Computed values

compound; system; method; remark; result
(110) surface of MgF2; ligand transfer F* + SiCl(CH3)3 → Cl* + SiF(CH3)3, which hands Cl to a top Mg atom (originally bonded to 5 F), surface area of 1.58 nm² per cell; r2SCAN+rVV10; "not checked against measurements; the ligand ends on another atom"; ΔE_rxn from the most strongly bound state found to the separated products 1.41 eV
Si(100) 2×1 with both atoms of every dimer bearing one Cl; etch step F(g) → F (on its neighbour Si), with the surface's Si-Si (the named bond) parted (the first reaction of F• near the Si-Si dimer bond of (*Si)2(*SiCl)SiCl), surface area of 1.18 nm² per cell; r2SCAN+rVV10; not checked against measurements; reaction energy relative to the separated reactants -3.79 eV